DFT results

[PBEsol on r2SCAN geometries] amorphous HfO2 between TiN(001) electrodes, interstitial O (1.7 Å into the amorphous HfO2 from the electrode's outer plane; nearest its centre are O at 0.0 Å, Ti at 1.9 Å and Hf at 2.0 Å) in a stack (remark: atoms' shifts narrowly missed their lab check; one small model of the interface; the stack has a lower, rebuilt form; includes a wider rearrangement of the stack; atoms move off their sites): defect-induced Ti 2p core-level binding-energy shift without final-state effects, for an individual atom 1.9 Å from the defect centre = -0.04 eV, defect-induced chemical shift of the hafnium 4f binding energy (initial state, one atom, lower-valued of 2 environments at 2.0 Å from the defect centre) = 0.19 eV, initial-state Hf 4f core-level shift (CLS) in binding energy due to the defect for a single atom at 2.0 Å from its centre (higher in value of 2 inequivalent sites there) = 0.55 eV, defect-induced O 1s core-level binding-energy shift without final-state effects, for an individual atom 2.3 Å from the defect centre = -0.74 eV, defect-induced N 1s core-level binding-energy shift without final-state effects, for an individual atom 2.6 Å from the defect centre = -0.16 eV, defect-induced N 1s core-level binding-energy shift without final-state effects, for an individual atom 2.7 Å from the defect centre = -0.40 eV